First-principles data

1. orthorhombic Bi3SbS6 (Cmc21): r²SCAN+SOC valence spin splitting 11 meV, valence spin splitting coefficient α 0.22 eV Å, conduction spin splitting 54 meV, conduction spin splitting coefficient α 0.74 eV Å